Simulation summary

formula	case	theory	remark	relative energy of a dopant substituting for Si in bulk C49-TiSi2 (main interface site = 0) [eV]
substitutional Se on the Ge/Si site at the C49-TiSi2(010)/Si0.5Ge0.5(001) interface	2D concentration of 1.62×10¹⁴ atoms per cm²	r2SCAN	a lone dopant may differ; an idealized interface; this method failed its lab check	2.63